| compound | symmetry | case | functional | result |
|---|---|---|---|---|
| tetragonal ScAlSi | I4/mmm | - | DFT-PBEsol | resistivity–mean free path product in the basal plane 14.43 10⁻¹⁶ Ω m²; ρλ figure of merit for c-axis transport 14.48 10⁻¹⁶ Ω m²; Poisson's ratio (Hill) 0.269; polycrystalline longitudinal sound velocity 7.343 km s⁻¹; transverse wave speed c<sub>T</sub> in a polycrystalline solid 4.126 km s⁻¹; elastic-constant Debye temperature T<sub>D</sub> 532.5 K |
| tetragonal TiSb<sub>2</sub> | I4/mmm | - | optB88-vdW | resistivity–mean free path product in the basal plane 11.62 10⁻¹⁶ Ω m²; ρλ figure of merit for c-axis transport 11.33 10⁻¹⁶ Ω m² |
| Ti | P6/mmm | - | DFT-PBEsol | resistivity–mean free path product in the basal plane 13.34 10⁻¹⁶ Ω m²; ρλ figure of merit for c-axis transport 14.85 10⁻¹⁶ Ω m² |
| trigonal CuAuTe<sub>2</sub> | P3m1 | - | DFT (r2SCAN) | resistivity–mean free path product in the basal plane 12.17 10⁻¹⁶ Ω m²; ρλ figure of merit for c-axis transport 16.69 10⁻¹⁶ Ω m² |
| rhombohedral BaRhSi<sub>2</sub> | R-3m | - | SOGGA11 | resistivity–mean free path product in the basal plane 11.12 10⁻¹⁶ Ω m²; ρλ figure of merit for c-axis transport 26.01 10⁻¹⁶ Ω m² |
| TiTaCuC | R3m | on the lattice of TiTaAuC | DFT-PBEsol | resistivity–mean free path product in the basal plane 25.02 10⁻¹⁶ Ω m²; ρλ figure of merit for c-axis transport 40.40 10⁻¹⁶ Ω m² |
| Cu | - | +2% uniaxial strain along [001] | DFT (r2SCAN) | resistivity–mean free path product in the basal plane 6.604 10⁻¹⁶ Ω m²; ρλ figure of merit for c-axis transport 6.535 10⁻¹⁶ Ω m²; elastic strain energy 0.894 meV/atom; axial stress under uniaxial loading (tensile positive) 1.573 GPa |
| tetragonal TiMoCu | P4/nmm | - | DFT-PBEsol | resistivity–mean free path product in the basal plane 9.794 10⁻¹⁶ Ω m²; ρλ figure of merit for c-axis transport 14.78 10⁻¹⁶ Ω m²; Poisson's ratio (Hill) 0.297; polycrystalline longitudinal sound velocity 6.153 km s⁻¹; transverse wave speed c<sub>T</sub> in a polycrystalline solid 3.305 km s⁻¹; elastic-constant Debye temperature T<sub>D</sub> 453.9 K |
| rhombohedral AgNiTe<sub>2</sub> | R-3m | - | DFT (r2SCAN) | resistivity–mean free path product in the basal plane 9.885 10⁻¹⁶ Ω m²; ρλ figure of merit for c-axis transport 15.06 10⁻¹⁶ Ω m² |
| tetragonal AuPd<sub>2</sub>In | I4/mmm | - | DFT-PBEsol | resistivity–mean free path product in the basal plane 15.38 10⁻¹⁶ Ω m²; ρλ figure of merit for c-axis transport 7.937 10⁻¹⁶ Ω m²; Poisson's ratio (Hill) 0.372; polycrystalline longitudinal sound velocity 4.137 km s⁻¹; transverse wave speed c<sub>T</sub> in a polycrystalline solid 1.868 km s⁻¹; elastic-constant Debye temperature T<sub>D</sub> 247.5 K |
| rhombohedral Rh<sub>5</sub>Sn | R32 | - | DFT-PBEsol | resistivity–mean free path product in the basal plane 11.63 10⁻¹⁶ Ω m²; ρλ figure of merit for c-axis transport 10.22 10⁻¹⁶ Ω m²; Poisson's ratio (Hill) 0.355; polycrystalline longitudinal sound velocity 5.425 km s⁻¹; transverse wave speed c<sub>T</sub> in a polycrystalline solid 2.569 km s⁻¹; elastic-constant Debye temperature T<sub>D</sub> 353.3 K |
| tetragonal BeAu<sub>2</sub> | I4/mmm | - | SCAN+rVV10 | resistivity–mean free path product in the basal plane 8.437 10⁻¹⁶ Ω m²; ρλ figure of merit for c-axis transport 8.218 10⁻¹⁶ Ω m² |